Relaxed structures from a DFT study of cleavage through a sheet of interstitial Li in the (111) plane of C (Fd-3m); 4.56 Li per nm² or 1 per 4 primitive cells of the plane, neutral cell, cut between atomic planes 1.54 Å apart

They can include metastable forms, forms that only their symmetry keeps from distorting, and reference structures, such as a clean host or a free molecule. Many lattices were held, and may come from another functional. Learned potentials proposed many of the starting structures, and made any amorphous part.

A slab (40 C atoms, net moment 8 μB), relaxed in r2SCAN with the first 8 atoms held:
40
Lattice="5.0324 0 0 2.5162 4.3582 0 0 0 21.2" pbc="T T F"
C 2.516 1.453 10.359
C 5.032 1.453 10.359
C 3.774 3.632 10.359
C 6.29 3.632 10.359
C 0 0 10.873
C 2.516 0 10.873
C 1.258 2.179 10.873
C 3.774 2.179 10.873
C 0 0 6.32
C 2.516 0 6.32
C 1.258 2.179 6.32
C 3.774 2.179 6.32
C 1.258 0.726 6.678
C 3.774 0.726 6.678
C 2.516 2.905 6.678
C 5.032 2.905 6.678
C 1.258 0.726 8.314
C 3.774 0.726 8.314
C 2.516 2.905 8.314
C 5.032 2.905 8.314
C 2.516 1.453 8.809
C 5.032 1.453 8.809
C 3.774 3.632 8.809
C 6.29 3.632 8.809
C 0 0 12.422
C 2.516 0 12.422
C 1.258 2.179 12.422
C 3.774 2.179 12.422
C 1.258 0.726 12.918
C 3.774 0.726 12.918
C 2.516 2.905 12.918
C 5.032 2.905 12.918
C 1.258 0.726 14.553
C 3.774 0.726 14.553
C 2.516 2.905 14.553
C 5.032 2.905 14.553
C 2.516 1.453 14.912
C 5.032 1.453 14.912
C 3.774 3.632 14.912
C 6.29 3.632 14.912

A slab (40 C atoms), relaxed in r2SCAN with the first 8 atoms held:
40
Lattice="5.0324 0 0 2.5162 4.3582 0 0 0 21.2" pbc="T T F"
C 2.516 1.452 10.359
C 5.032 1.452 10.359
C 3.774 3.632 10.359
C 6.291 3.632 10.359
C 0 0 10.873
C 2.516 0 10.873
C 1.258 2.179 10.873
C 3.774 2.179 10.873
C 1.258 0.009 6.059
C 3.774 0.009 6.059
C 2.516 3.67 6.053
C 5.032 3.67 6.053
C 1.258 1.383 6.766
C 3.774 1.383 6.766
C 2.516 2.298 6.757
C 5.032 2.298 6.757
C 1.258 0.798 8.308
C 3.774 0.798 8.308
C 2.516 2.847 8.279
C 5.032 2.847 8.279
C 3.774 3.627 8.719
C 6.291 3.627 8.719
C 2.516 1.455 8.878
C 5.032 1.455 8.878
C 2.516 4.355 12.354
C 5.032 4.355 12.354
C 3.774 2.183 12.513
C 6.291 2.183 12.513
C 1.258 0.655 12.924
C 3.774 0.655 12.924
C 2.516 2.963 12.953
C 5.032 2.963 12.953
C 1.258 0.069 14.466
C 3.774 0.069 14.466
C 2.516 3.512 14.475
C 5.032 3.512 14.475
C 1.258 1.443 15.173
C 3.774 1.443 15.173
C 2.516 2.14 15.179
C 5.032 2.14 15.179

A slab (40 C and 1 Li atoms, net moment 0.4 μB), relaxed in r2SCAN with the first 8 atoms held:
41
Lattice="5.0324 0 0 2.5162 4.3582 0 0 0 21.2" pbc="T T F"
C 2.516 1.453 10.359
C 5.032 1.453 10.359
C 3.774 3.632 10.359
C 6.291 3.632 10.359
C 0 0 10.873
C 2.516 0 10.873
C 1.258 2.179 10.873
C 3.774 2.179 10.873
C 1.258 0.008 6.056
C 3.774 0.008 6.056
C 2.516 3.672 6.052
C 5.032 3.673 6.052
C 1.258 1.382 6.767
C 3.774 1.382 6.767
C 2.516 2.3 6.758
C 5.032 2.3 6.758
C 1.258 0.798 8.307
C 3.774 0.798 8.307
C 2.516 2.848 8.278
C 5.032 2.848 8.278
C 3.774 3.628 8.718
C 6.291 3.628 8.718
C 2.516 1.456 8.878
C 5.032 1.456 8.878
C 2.516 4.356 12.354
C 5.032 4.355 12.355
C 3.774 2.182 12.514
C 6.291 2.182 12.514
C 1.259 0.655 12.925
C 3.774 0.655 12.925
C 2.516 2.963 12.952
C 5.032 2.96 12.954
C 1.258 0.071 14.461
C 3.775 0.071 14.461
C 2.516 3.513 14.468
C 5.032 3.509 14.474
C 1.256 1.442 15.197
C 3.776 1.442 15.197
C 2.516 2.144 15.175
C 5.032 2.14 15.193
Li 2.516 1.402 17.215

A slab (40 C and 1 Li atoms, net moment 0.4 μB), relaxed in r2SCAN with the first 8 atoms held:
41
Lattice="5.0324 0 0 2.5162 4.3582 0 0 0 21.2" pbc="T T F"
C 2.516 1.453 10.359
C 5.032 1.453 10.359
C 3.774 3.632 10.359
C 6.29 3.632 10.359
C 0 0 10.873
C 2.516 0 10.873
C 1.258 2.179 10.873
C 3.774 2.179 10.873
C 1.258 0.006 6.055
C 3.774 0.006 6.055
C 2.516 3.671 6.051
C 5.032 3.671 6.051
C 1.258 1.379 6.768
C 3.774 1.379 6.768
C 2.516 2.299 6.759
C 5.032 2.299 6.759
C 1.258 0.797 8.307
C 3.774 0.797 8.307
C 2.516 2.846 8.279
C 5.032 2.846 8.279
C 3.774 3.627 8.718
C 6.29 3.626 8.718
C 2.516 1.454 8.878
C 5.032 1.454 8.878
C 2.515 4.356 12.354
C 5.033 4.356 12.354
C 3.774 2.184 12.515
C 6.29 2.183 12.514
C 1.258 0.658 12.922
C 3.774 0.659 12.926
C 2.515 2.962 12.954
C 5.033 2.962 12.954
C 1.258 0.084 14.447
C 3.774 0.069 14.466
C 2.509 3.5 14.457
C 5.039 3.5 14.457
C 3.774 1.443 15.197
C 2.516 2.137 15.248
C 5.032 2.137 15.248
C 1.258 1.419 15.26
Li 3.774 3.385 16.465

A slab (40 C and 1 Li atoms, net moment 0.4 μB), relaxed in r2SCAN with the first 8 atoms held:
41
Lattice="5.0324 0 0 2.5162 4.3582 0 0 0 21.2" pbc="T T F"
C 2.516 1.453 10.359
C 5.032 1.453 10.359
C 3.774 3.632 10.359
C 6.29 3.632 10.359
C 0 0 10.873
C 2.516 0 10.873
C 1.258 2.179 10.873
C 3.774 2.179 10.873
C 1.258 0.008 6.056
C 3.774 0.008 6.056
C 2.516 3.672 6.051
C 5.032 3.672 6.051
C 1.258 1.381 6.767
C 3.774 1.381 6.767
C 2.516 2.3 6.758
C 5.032 2.3 6.758
C 1.258 0.798 8.307
C 3.774 0.798 8.307
C 2.516 2.847 8.278
C 5.032 2.847 8.278
C 3.774 3.628 8.718
C 6.29 3.628 8.718
C 2.516 1.455 8.878
C 5.032 1.455 8.878
C 2.516 4.355 12.355
C 5.033 4.355 12.355
C 3.774 2.183 12.514
C 6.29 2.183 12.514
C 1.258 0.654 12.922
C 3.774 0.657 12.925
C 2.515 2.962 12.954
C 5.033 2.962 12.954
C 1.258 0.065 14.459
C 3.774 0.069 14.467
C 2.517 3.508 14.469
C 5.032 3.508 14.469
C 1.258 1.435 15.167
C 3.774 1.44 15.187
C 2.518 2.138 15.203
C 5.031 2.138 15.203
Li 6.29 2.212 17.206

A slab (40 C and 1 Li atoms, net moment 0.4 μB), relaxed in r2SCAN with the first 8 atoms held:
41
Lattice="5.0324 0 0 2.5162 4.3582 0 0 0 21.2" pbc="T T F"
C 2.516 1.453 10.359
C 5.033 1.453 10.359
C 3.774 3.632 10.359
C 6.291 3.632 10.359
C 0 0 10.873
C 2.516 0 10.873
C 1.258 2.179 10.873
C 3.774 2.179 10.873
C 1.258 0.008 6.054
C 3.775 0.008 6.054
C 2.516 3.672 6.05
C 5.033 3.673 6.051
C 1.258 1.381 6.768
C 3.775 1.381 6.768
C 2.516 2.3 6.758
C 5.033 2.3 6.758
C 1.258 0.799 8.307
C 3.775 0.799 8.307
C 2.516 2.848 8.278
C 5.033 2.847 8.278
C 3.775 3.628 8.718
C 6.29 3.628 8.718
C 2.516 1.456 8.878
C 5.033 1.456 8.878
C 2.516 4.356 12.353
C 5.033 4.355 12.354
C 3.774 2.182 12.516
C 6.291 2.182 12.516
C 1.259 0.657 12.924
C 3.773 0.657 12.924
C 2.516 2.961 12.953
C 5.033 2.96 12.957
C 1.265 0.082 14.449
C 3.768 0.082 14.449
C 2.516 3.498 14.454
C 5.033 3.512 14.473
C 1.258 1.446 15.242
C 3.775 1.446 15.242
C 5.033 2.141 15.207
C 2.516 2.162 15.262
Li 5.033 0.194 16.46

A periodic cell of the crystal with a sheet of the guest (40 C and 1 Li atoms), relaxed in r2SCAN with its height free:
41
Lattice="5.0324 0 0 2.5162 4.3582 0 -2.5162 1.4527 10.5158" pbc="T T T"
Li 2.533 1.297 0.16
C 1.238 2.193 0.818
C 3.827 2.193 0.818
C 2.533 4.344 0.797
C 5.049 4.29 1.071
C 2.533 2.912 1.33
C 1.259 0.691 1.394
C 3.806 0.691 1.394
C 5.049 2.879 1.388
C 1.257 0.721 2.935
C 3.809 0.721 2.935
C 2.533 2.895 2.904
C 5.049 2.866 2.945
C 2.533 1.446 3.425
C 1.279 3.616 3.434
C 3.786 3.616 3.434
C 0.016 1.437 3.48
C 0.016 1.444 5.009
C 2.533 1.449 4.973
C 1.278 3.623 4.98
C 3.787 3.623 4.98
C 1.279 2.174 5.504
C 3.786 2.174 5.504
C 2.533 4.349 5.511
C 5.049 4.356 5.476
C 1.283 2.179 7.049
C 3.782 2.179 7.049
C 5.049 4.364 7.007
C 2.533 4.353 7.061
C 0.016 2.927 7.524
C 2.533 2.904 7.581
C 1.257 5.078 7.556
C 3.808 5.078 7.556
C 0.016 2.911 9.028
C 1.276 5.097 9.118
C 3.789 5.097 9.118
C 2.533 2.91 9.161
C 0.016 1.453 9.441
C 2.533 1.457 9.7
C 1.301 3.657 9.657
C 3.764 3.657 9.657
